DFT results

Within PET-MAD-S 1.6 (machine-learned potential), Cu2GeTe3 (Imm2, no. 44) (uniaxially strained by +1% along [001]) is found to have a cell volume per atom of 26.9 Å^3/atom.
Within DFT-PBEsol, Hf4Ru5Zn (P4/mmm, no. 123) (under an applied pressure of 10 GPa) is found to have a cell volume per atom of 15.2 Å^3/atom.